We ran DFT-r2SCAN on TaCo4Rh (F-43m) and found that its magnitude of m_s(Ta) with SOC is 0.35 μ_B, its magnitude of m_s(Co) with SOC is 1.87 μ_B, its magnitude of m_s(Rh) with SOC is 0.56 μ_B and its total spin magnetization with SOC is 7.11 μB per formula unit.
When orthorhombic Sr2RhPdBi2 (Ibam) is calculated with r2SCAN+rVV10, the magnitude of m_s(Rh) with SOC is 0.46 μ_B.
When tetragonal NaOsF8 (P4/nmm) is calculated with DFT-r2SCAN, the magnitude of m_s(Os) with SOC is 0.46 μ_B.
We ran r2SCAN+rVV10 on rhombohedral Rb4PtP2 (R-3m) and found that its magnitude of m_s(Pt) with SOC is 0.46 μ_B and its magnitude of m_s(P) with SOC is 0.21 μ_B.
When monoclinic TaVSe3 (C2/m) is calculated with r2SCAN+rVV10, the magnitude of m_s(V) with SOC is 0.69 μ_B.
We ran r2SCAN+rVV10 on rhombohedral RbOsCl6 (R-3m) and found that its magnitude of m_s(Os) with SOC is 1.54 μ_B.
We ran DFT-r2SCAN on orthorhombic FeNi2Au (Pmmm) and found that its magnitude of m_s(Fe) with SOC is 3.19 μ_B, its magnitude of m_s(Ni) with SOC is 0.78 μ_B and its total spin magnetization with SOC is 4.53 μB per formula unit.
When LiPtH2F8 (P-1) is calculated with r2SCAN+rVV10, the magnitude of m_s(Pt) with SOC is 0.28 μ_B and the total spin magnetization with SOC is 0.75 μB per formula unit.
We ran DFT-r2SCAN on rhombohedral Y2MnIr3 (R-3m) and found that its magnitude of m_s(Mn) with SOC is 3.40 μ_B and its total spin magnetization with SOC is 3.13 μB per formula unit.
We ran DFT-r2SCAN on MnPd7Sb2As2 (I4/mmm) and found that its magnitude of m_s(Mn) with SOC is 4.17 μ_B and its total spin magnetization with SOC is 4.25 μB per formula unit.
We ran r2SCAN+rVV10 on monoclinic Sc2In3UTe6 (C2/m) and found that its magnitude of m_s(U) with SOC is 2.56 μ_B and its total spin magnetization with SOC is 2.89 μB per formula unit.
We ran r2SCAN+rVV10 on monoclinic HgFeCl14 (C2) and found that its magnitude of m_s(Fe) with SOC is 3.10 μ_B.
When SrCoNpO5 (C2/c) is calculated with r2SCAN+U, the magnitude of m_s(Co) with SOC is 2.45 μ_B, the magnitude of m_s(Np) with SOC is 0.98 μ_B and the total spin magnetization with SOC is 3.94 μB per formula unit.
We ran DFT-r2SCAN on orthorhombic Ce2Np2S7 (Imm2) and found that its magnitude of m_s(Ce) with SOC is 0.75 μ_B and its total spin magnetization with SOC is 7.71 μB per formula unit.
When tetragonal TaNb4V (P4/mmm) is calculated with DFT-r2SCAN, the magnitude of m_s(V) with SOC is 1.65 μ_B.
When Ra2Cu2VF12 (P-1) is calculated with r2SCAN+U, the magnitude of m_s(Cu) with SOC is 0.79 μ_B, the magnitude of m_s(V) with SOC is 0.77 μ_B and the total spin magnetization with SOC is 0.99 μB per formula unit.
We ran r2SCAN+U on rhombohedral PbFe2O(BO3)2 (R32) and found that its magnitude of m_s(Fe) with SOC is 3.68 μ_B.
When orthorhombic RbNp2F11 (Ibam) is calculated with r2SCAN+U, the magnitude of m_s(Np) with SOC is 1.64 μ_B.
We ran r2SCAN+U on monoclinic AcNiF6 (C2/m) and found that its magnitude of m_s(Ni) with SOC is 0.90 μ_B and its total spin magnetization with SOC is 1.00 μB per formula unit.
We ran r2SCAN+rVV10 on monoclinic Tl2AcNpSe4 (P2/m) and found that its magnitude of m_s(Np) with SOC is 3.59 μ_B.
We ran r2SCAN+rVV10 on cubic Fr2NaCmI6 (Fm-3m) and found that its size of the spin moment μ_S per curium atom with spin-orbit interaction included is 6.64 μ_B and its total spin magnetization with SOC is 6.84 μB per formula unit.
When tetragonal Ta4FeP (P4/mcc) is calculated with DFT-r2SCAN, the magnitude of m_s(Fe) with SOC is 1.36 μ_B.
When tetragonal NiPt3 (P4/mmm) is calculated with DFT-r2SCAN, the magnitude of m_s(Ni) with SOC is 1.06 μ_B and the total spin magnetization with SOC is 1.84 μB per formula unit.
When orthorhombic Hf5Co6Al (Immm) is calculated with DFT-r2SCAN, the magnitude of m_s(Hf) with SOC is 0.18 μ_B, the magnitude of m_s(Co) with SOC is 1.28 μ_B and the total spin magnetization with SOC is 5.12 μB per formula unit.
When rhombohedral FePd2Au (R3m) is calculated with DFT-r2SCAN, the magnitude of m_s(Fe) with SOC is 3.33 μ_B, the magnitude of m_s(Pd) with SOC is 0.29 μ_B and the total spin magnetization with SOC is 3.80 μB per formula unit.
We ran DFT-r2SCAN on rhombohedral Rb2Zn3PuF12 (R-3m) and found that its magnitude of m_s(Pu) with SOC is 3.48 μ_B and its total spin magnetization with SOC is 3.86 μB per formula unit.
We ran DFT-r2SCAN on LiPa2UO8 (F222) and found that its magnitude of m_s(U) with SOC is 0.77 μ_B and its total spin magnetization with SOC is 0.90 μB per formula unit.
We ran r2SCAN+U on triclinic Mn3Cr2Sb(PO4)6 (P1) and found that its magnitude of m_s(Cr) with SOC is 2.51 μ_B.
We ran r2SCAN+U on orthorhombic Pb5MnSb2O11 (Cmcm) and found that its magnitude of m_s(Mn) with SOC is 4.31 μ_B.
We ran DFT-r2SCAN on monoclinic KFeHfS3 (P21/m) and found that its magnitude of m_s(Fe) with SOC is 2.61 μ_B.
When tetragonal PuAuAs2 (P4/nmm) is calculated with DFT-r2SCAN, the magnitude of m_s(Pu) with SOC is 4.53 μ_B.
When trigonal Fr2PuCl6 (P-3m1) is calculated with r2SCAN+rVV10, the magnitude of m_s(Pu) with SOC is 3.66 μ_B and the total spin magnetization with SOC is 3.84 μB per formula unit.